Computed values

crystal, space group, system, method, specific surface energy [J m⁻²], experimental value
(10-1)-oriented monoclinic Ba2 O17 P6 surface, "P2_1, no. 4", "outermost layer O (out of BaO), subsurface a half-occupied layer of O, a half-occupied layer of O, P, O, Ba (out of BaO) and O", r²SCAN, 0.67, -
(0001)-oriented hexagonal Ca10 Pt7 Si3 surface, "P6_3/mcm, no. 193", "outermost layer a half-occupied layer of Ca, subsurface 3 Pt", r²SCAN, 0.94, -
(100)-oriented monoclinic Ag1 Bi3 O6 surface, "P2/m, no. 10", "outermost layer a half-occupied layer of O, subsurface Bi", r²SCAN, 0.51, -
(110)-oriented tetragonal Bi1 In2 Te4 surface, "P4/nnc, no. 126", "outermost layer a half-occupied layer of Bi, subsurface Te", r2SCAN+rVV10, 0.34, -
(10-17)-oriented rhombohedral As1 Se3 Si1 surface, "R-3, no. 148", "outermost layer Se, subsurface Se (out of SiSe), Si (out of SiSe), Se, As and Se", r2SCAN+rVV10, 0.30, -
(130)-oriented orthorhombic Al1 N1 Ti3 surface, "Cmcm, no. 63", "outermost layer Al, subsurface 3 Ti", r²SCAN, 2.08, -
(100)-oriented C15 YRh2 surface, -, "outermost layer a half-occupied layer of Rh, subsurface Y", r²SCAN, 1.98, -
(001)-oriented tetragonal Bi1 Ni2 Y5 surface, "I4/mcm, no. 140", "outermost layer a half-occupied layer of Bi, subsurface 2 Y", r²SCAN, 0.80, -
(110)-oriented cubic Mg surface, "Im-3m, no. 229", "outermost layer Mg, subsurface Mg", r²SCAN, 0.65, Mg (P63/mmc): mean surface energy 0.79 J/m²
SrLaPt2, Amm2, "(100) surface, ending in half a plane of SrPt over LaPt", r²SCAN, 0.96, -
TmNiGe, Pnma, "(001) surface, ending in Tm over NiGe", r²SCAN, 1.95, -
(100)-oriented monoclinic H1 O5 S1 Y1 surface, "P2_1/c, no. 14", "outermost layer OH, subsurface O and O", r²SCAN, 0.63, -